First-principles data

cleavage of the N,N'-dimethylacetamidinate ligand from CuO(Me-amd) adsorbed on Cu(111) (both fragments remaining adsorbed), Me-amd: N,N'-dimethylacetamidinate by rev-vdW-DF2 => breaking Cu-N bond distance at the TS 2.62 Å, imaginary frequency of the transition state (magnitude, rigid slab) 61 cm⁻¹, net Bader charge of the adsorbate at the transition state -1.12 e, ZPVE correction to the forward barrier height -0.03 eV